First-principles data

the reaction AlH(Me-amd)* → Al(Me-amd)* + H* on Al/Rh-terminated RhAl(110) (Me-amd: N,N'-dimethylacetamidinate) was studied in rev-vdW-DF2 (remark: this method puts whole depositions too far uphill), where its ΔEr (each adsorbed species calculated separately) equals -0.03 eV. wurtzite GaN with Ca on 4.17% of the cation sites and Hf on 4.17% of the cation sites (stress-free, one quasi-random Ga44Ca2Hf2N48 cell, lowest unconstrained path found for polarization reversal in 48 formula units) was studied in r2SCAN+rVV10 (remark: not checked against measurements), where its ferroelectric switching barrier equals 107.8 meV per formula unit. Within HSE06, interstitial H near the interface of amorphous SiO2 on amorphous InGaZnO4 (0.6 Å into the amorphous SiO2 from interface 2, bonded to 1 O at charge +1, bonded to 1 In + 1 Zn at charge -1, Fermi level at the VBM of amorphous InGaZnO4, against H2 molecules) (remark: one site in one model; includes a wider rearrangement of the stack; its depth differs with its charge; not checked against measurements) is found to have a formation energy of the -1 charge state of 4.07 eV. A Ga atom (bonded to 4 O; 3.29 Å from the defect) at an O vacancy holding one H (charge +1; as H on metal; the missing O was bonded to 1 Ga and 2 Zn; nearest metals Ga at 1.7 Å, Zn at 1.9 Å, Zn at 2.9 Å, Ga at 3.4 Å and Zn at 3.4 Å) in amorphous In-Ga-Zn-O (In:Ga:Zn = 1:1:4) was studied in HSE06 on r2SCAN geometries (remark: such values missed their lab check; a learned potential made the glass), where its nuclear quadrupole coupling constant C_Q of ⁷¹Ga equals -9.5 MHz. The reaction Hf(NMe2)4 → C8H23HfN4* + H* (by C-H scission; Hf(NMe2)4 = tetrakis(dimethylamido)hafnium) at a full inhibitor layer of hexamethyldisilazane (bound by SiMe3(NHSiMe3) → Si2C6H18N* + ½ H2; 1.9 per nm²), less one molecule per cell, on clean Ru(0001) surface (surface cell area 1.57 nm², p = 10 Pa) was studied in transition-state theory on r2SCAN+rVV10 (remark: not checked against measurements; other bonds change too; with estimated vibrations), where its log10 of the net turnover frequency in s⁻¹ at 150 °C, neglecting competing reactions equals 4.1, its log10 of the net turnover frequency in s⁻¹ at 250 °C, neglecting competing reactions equals 4.1 and its log10 of the net turnover frequency in s⁻¹ at 350 °C, neglecting competing reactions equals 4.0. Within ωB97X-D3(BJ), gaseous Co(SiCl3)(CO)2⁺ (doublet, cation of: dicarbonyl(trichlorosilyl)cobalt) is found to have a zero-point energy correction of 0.633 eV. wurtzite AlN with Sc on 8.33% of the cation sites ((0001) film at +3% biaxial strain, one quasi-random Al44Sc4N48 cell) was studied in r2SCAN (remark: not checked against measurements), where its longitudinal acoustic velocity along c (open circuit) equals 9.83 km/s. Within r2SCAN on r2SCAN+rVV10 geometries, intact adsorbed MoF6 on a-HfO2 (6.7 OH/nm²) (surface coverage 0.84 nm⁻²) (remark: one small patch, and a learned potential made the glass; partly dissociated, with a bond stretched by over 18%; a bond of the surface opens) is found to have a change in the vacuum energy level from the adsorbate-free to the adsorbate-covered surface of 0.84 eV. the gas-phase reaction Hf(MeCp)2Me(OMe) + HF → Hf(MeCp)MeF(OMe) + MeCpH was studied in r2SCAN-D4//PBE0-D3(BJ) (remark: not checked against measurements; the barrier from the reactants' complex may be much higher), where its apparent enthalpy barrier of the single step at 298 K, relative to infinitely separated reactants equals 24.7 kJ mol⁻¹. Within r2SCAN+rVV10, MoO2Cl2 adsorbed on a full inhibitor layer of 3-hexyne (bound by hexyne → C6H9* + H*; 2.6 per nm²), less one molecule per cell, on bare TiSi2 (C54) (001) (1.57 nm² surface unit cell) (remark: not checked against measurements; the slab has a lower form) is found to have an adsorption energy of the intact molecule, negative when bound of -4.72 eV. An O atom (neighbours Ga at 1.83 Å (which has 4 O), Ga at 1.93 Å (4 O), In at 2.20 Å (5 O); 3.68 Å from the defect) at interstitial H (charge -1; as H on metal; nearest metals Ga at 1.8 Å, In at 1.8 Å, Zn at 2.5 Å, In at 2.8 Å and Ga at 2.8 Å) in amorphous In-Ga-Zn-O (In:Ga:Zn = 4:2:3) was studied in r2SCAN (remark: such values missed their lab check; a learned potential made the glass; usually not the lowest form at this charge), where its ¹⁷O quadrupole coupling C_Q (eQV_zz/h) equals 5.15 MHz and its asymmetry parameter η of the electric field gradient tensor equals 0.41. Within PBEsol, wurtzite AlN containing 2.08 at.% boron relative to total cations (0 GPa, Al47BN48 quasirandom supercell, single configuration) (remark: not checked against measurements) is found to have a lattice parameter a of 3.102 Å and a unit-cell parameter c of 4.966 Å.